{"formula": "Cl-terminated Si(111) (one Cl per surface Si atom)", "case": "recoil ejection of Cl from the surface, kick along the outward normal to the Cl atom, which has 1 Cl-Si bond to the surface and is outermost, 1.15 nm² cell at 0 K, one trajectory after a recoil of 4.977 eV", "xc": "r²SCAN molecular dynamics", "site-projected magnetic moment of the Cl (atomic spheres) at 10.26 fs [μB]": 0.00, "site-projected magnetic moment of the Cl (atomic spheres) at 23.04 fs [μB]": 0.00, "site-projected magnetic moment of the Cl (atomic spheres) at 39.39 fs [μB]": 0.00, "site-projected magnetic moment of the Cl (atomic spheres) at 57.44 fs [μB]": 0.40, "site-projected magnetic moment of the Cl (atomic spheres) at 85.27 fs [μB]": 0.46}